* Mg2Cd2CaZnO6 [Cm]: LDA (remark: doubtful: it includes the strain energy of another functional's geometry) MgCdZnO3–MgCdCaO3 mixing energy (Cm endmembers as reference) 22.79 meV atom⁻¹